Calculated properties

| Crystal | System | Theory | Remark | Result |
|---|---|---|---|---|
| isolated Ti⁰–Cu⁰ atom pair | lowest state found, impact parameter b = 0, vs. E$_{cm}$ | scalar-relativistic PBE0 | not checked against measurements | r$_{min}$ at 1 eV 1.782 angstrom; r$_{min}$ at 3 eV 1.640 angstrom; r$_{min}$ at 10 eV 1.410 angstrom; r$_{min}$ at 30 eV 1.182 angstrom; r$_{min}$ at 100 eV 0.932 angstrom; r$_{min}$ at 300 eV 0.712 angstrom |
| isolated N⁰–Cl⁰ atom pair | lowest state found, impact parameter b = 0, vs. E$_{cm}$ | scalar-relativistic MP2 | not checked against measurements | r$_{min}$ at 1000 eV 0.3229 angstrom; r$_{min}$ at 3000 eV 0.1929 angstrom |
| isolated Mn⁰–Kr⁰ atom pair | lowest state found, impact parameter b = 0, vs. E$_{cm}$ | scalar-relativistic Hartree-Fock | not checked against measurements | r$_{min}$ at 1000 eV 0.570 angstrom; r$_{min}$ at 3000 eV 0.3935 angstrom |
| isolated Y⁰–Nb⁰ atom pair | lowest state found, impact parameter b = 0, vs. E$_{cm}$ | scalar-relativistic Hartree-Fock | not checked against measurements | r$_{min}$ at 3 eV 2.021 angstrom; r$_{min}$ at 10 eV 1.707 angstrom; r$_{min}$ at 30 eV 1.448 angstrom; r$_{min}$ at 100 eV 1.164 angstrom; r$_{min}$ at 300 eV 0.913 angstrom; r$_{min}$ at 1000 eV 0.653 angstrom |
| isolated Ne⁰–W⁰ atom pair | lowest state found, impact parameter b = 0, vs. E$_{cm}$ | scalar-relativistic Hartree-Fock | not checked against measurements | r$_{min}$ at 1000 eV 0.512 angstrom; r$_{min}$ at 3000 eV 0.3506 angstrom |
| an isolated pair of neutral B and Cs atoms | lowest electronic state found, head-on collision, by centre-of-mass energy | scalar-relativistic r2SCAN | not checked against measurements | r$_{min}$ at 3000 eV 0.260 angstrom |
| isolated Sr⁰–I⁰ atom pair | lowest state found, impact parameter b = 0, vs. E$_{cm}$ | scalar-relativistic LDA | not checked against measurements | r$_{min}$ at 1000 eV 0.700 angstrom; r$_{min}$ at 3000 eV 0.4932 angstrom |
| isolated I⁰–Bi⁰ atom pair | lowest state found, impact parameter b = 0, vs. E$_{cm}$ | scalar-relativistic LDA | not checked against measurements; lacks spin-orbit coupling, which matters here | r$_{min}$ at 1 eV 2.134 angstrom; r$_{min}$ at 3 eV 2.051 angstrom; r$_{min}$ at 10 eV 1.871 angstrom; r$_{min}$ at 30 eV 1.630 angstrom; r$_{min}$ at 100 eV 1.324 angstrom |
| isolated Y⁰–Y⁰ atom pair | lowest state found, impact parameter b = 0, vs. E$_{cm}$ | scalar-relativistic LDA | not checked against measurements | r$_{min}$ at 1 eV 1.980 angstrom; r$_{min}$ at 3 eV 1.881 angstrom; r$_{min}$ at 10 eV 1.691 angstrom; r$_{min}$ at 30 eV 1.454 angstrom; r$_{min}$ at 100 eV 1.168 angstrom; r$_{min}$ at 300 eV 0.905 angstrom |
| isolated Mg⁰–Cs⁰ atom pair | lowest state found, impact parameter b = 0, vs. E$_{cm}$ | scalar-relativistic PBE0 | not checked against measurements | r$_{min}$ at 1000 eV 0.540 angstrom; r$_{min}$ at 3000 eV 0.3614 angstrom |
| isolated Mn⁰–Zn⁰ atom pair | lowest state found, impact parameter b = 0, vs. E$_{cm}$ | scalar-relativistic r2SCAN | not checked against measurements | r$_{min}$ at 1000 eV 0.527 angstrom; r$_{min}$ at 3000 eV 0.374 angstrom |
| isolated Cd⁰–I⁰ atom pair | lowest state found, impact parameter b = 0, vs. E$_{cm}$ | scalar-relativistic PBE0 | not checked against measurements | r$_{min}$ at 1000 eV 0.731 angstrom; r$_{min}$ at 3000 eV 0.527 angstrom |
| isolated Ca⁰–Ag⁰ atom pair | lowest state found, impact parameter b = 0, vs. E$_{cm}$ | scalar-relativistic MP2 | not checked against measurements | r$_{min}$ at 1000 eV 0.592 angstrom; r$_{min}$ at 3000 eV 0.4033 angstrom |
| isolated F⁰–Tc⁰ atom pair | lowest state found, impact parameter b = 0, vs. E$_{cm}$ | scalar-relativistic LDA | not checked against measurements | r$_{min}$ at 1 eV 1.373 angstrom; r$_{min}$ at 3 eV 1.329 angstrom; r$_{min}$ at 10 eV 1.217 angstrom; r$_{min}$ at 30 eV 1.056 angstrom; r$_{min}$ at 100 eV 0.843 angstrom; r$_{min}$ at 300 eV 0.655 angstrom |
| an isolated pair of neutral La and Bi atoms | lowest electronic state found, head-on collision, by centre-of-mass energy | scalar-relativistic CCSD(T) | not checked against measurements | r$_{min}$ at 300 eV 1.069 angstrom; r$_{min}$ at 1000 eV 0.797 angstrom; r$_{min}$ at 3000 eV 0.585 angstrom |
| isolated Rb⁰–Cd⁰ atom pair | lowest state found, impact parameter b = 0, vs. E$_{cm}$ | scalar-relativistic PBE0 | not checked against measurements | r$_{min}$ at 1000 eV 0.677 angstrom; r$_{min}$ at 3000 eV 0.4769 angstrom |
| an isolated pair of neutral Cd and Ba atoms | lowest electronic state found, head-on collision, by centre-of-mass energy | scalar-relativistic r2SCAN | not checked against measurements | r$_{min}$ at 1 eV 2.630 angstrom; r$_{min}$ at 3 eV 2.281 angstrom; r$_{min}$ at 10 eV 1.903 angstrom; r$_{min}$ at 30 eV 1.578 angstrom; r$_{min}$ at 100 eV 1.253 angstrom; r$_{min}$ at 300 eV 0.996 angstrom |
| an isolated pair of neutral Mg and Br atoms | lowest electronic state found, head-on collision, by centre-of-mass energy | scalar-relativistic ωB97M-V | not checked against measurements | r$_{min}$ at 1 eV 1.780 angstrom; r$_{min}$ at 3 eV 1.689 angstrom; r$_{min}$ at 10 eV 1.503 angstrom; r$_{min}$ at 30 eV 1.250 angstrom; r$_{min}$ at 100 eV 0.932 angstrom; r$_{min}$ at 1000 eV 0.4749 angstrom |
| isolated P⁰–Sn⁰ atom pair | lowest state found, impact parameter b = 0, vs. E$_{cm}$ | scalar-relativistic LDA | not checked against measurements | r$_{min}$ at 1000 eV 0.559 angstrom; r$_{min}$ at 3000 eV 0.3785 angstrom |
| isolated Ni⁰–Pb⁰ atom pair | lowest state found, impact parameter b = 0, vs. E$_{cm}$ | scalar-relativistic MP2 | not checked against measurements; lacks spin-orbit coupling, which matters here; less sure, as one determinant describes the pair poorly | r$_{min}$ at 30 eV 1.393 angstrom; r$_{min}$ at 100 eV 1.141 angstrom |
| isolated P⁰–Rb⁰ atom pair | lowest state found, impact parameter b = 0, vs. E$_{cm}$ | scalar-relativistic r2SCAN | not checked against measurements | r$_{min}$ at 1000 eV 0.520 angstrom; r$_{min}$ at 3000 eV 0.3428 angstrom |
| isolated Ti⁰–Au⁰ atom pair | lowest state found, impact parameter b = 0, vs. E$_{cm}$ | scalar-relativistic Hartree-Fock | not checked against measurements | r$_{min}$ at 1000 eV 0.642 angstrom; r$_{min}$ at 3000 eV 0.4573 angstrom |
| an isolated pair of neutral Fe and Br atoms | lowest electronic state found, head-on collision, by centre-of-mass energy | scalar-relativistic LDA | not checked against measurements | r$_{min}$ at 1000 eV 0.564 angstrom; r$_{min}$ at 3000 eV 0.3923 angstrom |
| isolated C⁰–Ru⁰ atom pair | lowest state found, impact parameter b = 0, vs. E$_{cm}$ | scalar-relativistic r2SCAN | not checked against measurements | r$_{min}$ at 1000 eV 0.4029 angstrom; r$_{min}$ at 3000 eV 0.2598 angstrom |
| isolated Si⁰–Zr⁰ atom pair | lowest state found, impact parameter b = 0, vs. E$_{cm}$ | scalar-relativistic r2SCAN | not checked against measurements | r$_{min}$ at 300 eV 0.755 angstrom; r$_{min}$ at 1000 eV 0.517 angstrom; r$_{min}$ at 3000 eV 0.343 angstrom |
| isolated P⁰–Ca⁰ atom pair | lowest state found, impact parameter b = 0, vs. E$_{cm}$ | scalar-relativistic ωB97M-V | not checked against measurements | r$_{min}$ at 1000 eV 0.441 angstrom; r$_{min}$ at 3000 eV 0.2825 angstrom |
| an isolated pair of neutral Br and Cs atoms | lowest electronic state found, head-on collision, by centre-of-mass energy | scalar-relativistic MP2 | not checked against measurements | r$_{min}$ at 1 eV 2.170 angstrom; r$_{min}$ at 3 eV 2.077 angstrom; r$_{min}$ at 10 eV 1.868 angstrom; r$_{min}$ at 30 eV 1.582 angstrom; r$_{min}$ at 100 eV 1.245 angstrom; r$_{min}$ at 300 eV 0.950 angstrom |
| isolated Y⁰–Mo⁰ atom pair | lowest state found, impact parameter b = 0, vs. E$_{cm}$ | scalar-relativistic MP2 | not checked against measurements; far from CCSD(T), as second order isn't enough | r$_{min}$ at 1 eV 1.770 angstrom; r$_{min}$ at 3 eV 1.689 angstrom; r$_{min}$ at 10 eV 1.551 angstrom |
| an isolated pair of neutral Y and Zr atoms | lowest electronic state found, head-on collision, by centre-of-mass energy | scalar-relativistic CCSD(T) | not checked against measurements | r$_{min}$ at 1000 eV 0.648 angstrom |
| isolated I⁰–Pt⁰ atom pair | lowest state found, impact parameter b = 0, vs. E$_{cm}$ | scalar-relativistic MP2 | not checked against measurements; less sure, as one determinant describes the pair poorly | r$_{min}$ at 3000 eV 0.567 angstrom |
| an isolated pair of neutral Li and Cs atoms | lowest electronic state found, head-on collision, by centre-of-mass energy | scalar-relativistic r2SCAN | not checked against measurements | r$_{min}$ at 1000 eV 0.3445 angstrom; r$_{min}$ at 3000 eV 0.2094 angstrom |
| isolated C⁰–Mo⁰ atom pair | lowest state found, impact parameter b = 0, vs. E$_{cm}$ | scalar-relativistic LDA | not checked against measurements | r$_{min}$ at 1000 eV 0.3994 angstrom; r$_{min}$ at 3000 eV 0.2559 angstrom |